Calculated properties

According to HSE06 on r²SCAN geometries, a Zn atom (bonded to 3 O; to 4 O without the defect; 3.34 Å from the defect) at an O vacancy holding one H (charge +1; as H on metal; the missing O was bonded to 1 In and 2 Zn; nearest metals In at 1.9 Å, Zn at 2.2 Å, Zn at 2.3 Å, Zn at 3.3 Å and In at 4.1 Å) in amorphous InGaZnO4 of low density (5.24 g/cm³) (remark: such values missed their lab check; a learned potential made the glass; includes a lasting rearrangement of the glass) has a ⁶⁷Zn C_Q of 50.0 MHz.
According to r2SCAN, a Zn atom (bonded to 4 O; 3.05 Å from the defect) at interstitial H (charge -1; as a hydroxyl; nearest metals In at 2.6 Å, In at 2.7 Å, In at 3.0 Å, Zn at 3.0 Å and In at 3.2 Å) in a-In–Ga–Zn–O with cation ratio In:Ga:Zn = 4:2:3 (remark: such values missed their lab check; a learned potential made the glass; metals trap two of the electrons, and in HSE06 such forms are almost never as stable as charge +1) has a ⁶⁷Zn C_Q of -28.9 MHz and a ηQ of 0.82.
At the LAK on r²SCAN geometries level, a Zn atom (bonded to 4 O at 1.92 to 2.17 Å) in a-In–Ga–Zn–O with cation ratio In:Ga:Zn = 1:3:6 (defect-free, melt-quenched sample 3) (remark: such values missed their lab check; a learned potential made the glass) shows a ⁶⁷Zn C_Q of 30.4 MHz.
At the HSE06 on r²SCAN geometries level, a Zn atom (bonded to 4 O; 3.35 Å from the defect) at an O vacancy (charge 0; the missing O was bonded to 1 In, 1 Ga and 1 Zn; nearest metals Ga at 1.5 Å, Zn at 1.6 Å, In at 2.2 Å, Zn at 3.3 Å and Zn at 3.4 Å) in a-In–Ga–Zn–O with cation ratio In:Ga:Zn = 2:1:2 (remark: such values missed their lab check; a learned potential made the glass) shows a ⁶⁷Zn C_Q of -43.1 MHz.
According to r2SCAN, a Zn atom (bonded to 4 O; 3.55 Å from the defect) at an O vacancy holding one H (charge +1; as H on metal; the missing O was bonded to 2 In and 2 Zn; nearest metals Zn at 2.0 Å, Zn at 2.1 Å, In at 2.1 Å, In at 2.4 Å and Zn at 3.4 Å) in amorphous In-Zn-O with In:Zn = 1:2 (remark: such values missed their lab check; a learned potential made the glass; the sign means little, as η is near 1) has a ⁶⁷Zn C_Q of 20.0 MHz and a ηQ of 0.93.
According to LAK on r²SCAN geometries, a Zn atom (neighbours O at 1.96, 2.03 and 2.08 Å; H at 1.68 Å; nearest metal Zn at 2.81 Å; 1.68 Å from the defect) at an O vacancy holding two H (charge +2; as one H on metal and a hydroxyl; the missing O was bonded to 4 Zn; nearest metals Zn at 2.1 Å, Zn at 2.2 Å, Zn at 2.3 Å, Zn at 2.8 Å and Zn at 3.7 Å) in amorphous Ga-Zn oxide (Ga:Zn = 1:5) (remark: such values missed their lab check; a learned potential made the glass; the sign means little, as η is near 1) has a ⁶⁷Zn C_Q of -13.4 MHz and a ηQ of 0.93.
According to r2SCAN, a Zn atom (bonded to 4 O at 1.93 to 2.02 Å) in a-In–Ga–Zn–O with cation ratio In:Ga:Zn = 5:1:6 (defect-free, melt-quenched sample 3) (remark: such values missed their lab check; a learned potential made the glass) has a ⁶⁷Zn C_Q of 14.6 MHz and a ηQ of 0.47.
At the HSE06 on r²SCAN geometries level, a Zn atom (bonded to 4 O; 3.74 Å from the defect) at interstitial H (charge -1; as a hydroxyl; nearest metals Zn at 2.5 Å, Ga at 2.5 Å, In at 2.8 Å, Zn at 2.8 Å and In at 3.0 Å) in a-In–Ga–Zn–O with cation ratio In:Ga:Zn = 2:2:1 (remark: such values missed their lab check; a learned potential made the glass; metals trap two of the electrons, and in HSE06 such forms are almost never as stable as charge +1) shows a ⁶⁷Zn C_Q of -17.1 MHz.
At the r2SCAN level, a Zn atom (bonded to 4 O; 3.92 Å from the defect) at an O vacancy (charge 0; the missing O was bonded to 1 In, 1 Ga and 2 Zn; nearest metals Zn at 1.6 Å, In at 1.9 Å, Zn at 2.3 Å, Ga at 2.5 Å and Zn at 3.2 Å) in a-In–Ga–Zn–O with cation ratio In:Ga:Zn = 1:1:2 (remark: such values missed their lab check; a learned potential made the glass; it may ionize in a larger cell; includes a lasting rearrangement of the glass) shows a ⁶⁷Zn C_Q of -14.0 MHz and a ηQ of 0.52.
At the HSE06 on r²SCAN geometries level, a Zn atom (neighbours O at 1.94, 1.97, 2.03 and 2.15 Å; nearest metal Zn at 2.72 Å; 3.2 Å from the defect) at an O vacancy (charge +2; the missing O was bonded to 4 Zn; nearest metals Zn at 2.2 Å, Zn at 2.6 Å, Zn at 3.0 Å, Ga at 3.1 Å and Zn at 3.2 Å) in amorphous Ga-Zn-O with Ga:Zn = 1:2 (remark: such values missed their lab check; a learned potential made the glass) shows a ⁶⁷Zn C_Q of 18.8 MHz and a ηQ of 0.48.
According to LAK on r²SCAN geometries, a Zn atom (bonded to 5 O; to 4 O without the defect; 3.38 Å from the defect) at an O vacancy (charge +2; the missing O was bonded to 1 In and 3 Zn; nearest metals Zn at 2.0 Å, Zn at 2.3 Å, In at 2.6 Å, Zn at 2.7 Å and Zn at 3.3 Å) in amorphous In-Zn-O with In:Zn = 1:3 (remark: such values missed their lab check; a learned potential made the glass) has a ⁶⁷Zn C_Q of 19.4 MHz.
According to LAK on r²SCAN geometries, a Zn atom (bonded to 4 O; 2.49 Å from the defect) at an O vacancy (charge +2; the missing O was bonded to 3 In and 1 Zn; nearest metals In at 2.1 Å, Zn at 2.5 Å, In at 2.6 Å, In at 2.6 Å and In at 3.5 Å) in amorphous In-Zn-O with In:Zn = 1:1 (remark: such values missed their lab check; a learned potential made the glass; includes a lasting rearrangement of the glass) has a ⁶⁷Zn C_Q of 38.8 MHz.
According to HSE06 on r²SCAN geometries, a Zn atom (bonded to 4 O; 3.27 Å from the defect) at interstitial H (charge -1; as H on metal; nearest metals In at 1.9 Å, In at 2.0 Å, In at 2.2 Å, In at 3.2 Å and Zn at 3.3 Å) in amorphous In-Zn-O with In:Zn = 5:1 (remark: such values missed their lab check; a learned potential made the glass; usually not the lowest form at this charge) has a ⁶⁷Zn C_Q of -16.3 MHz.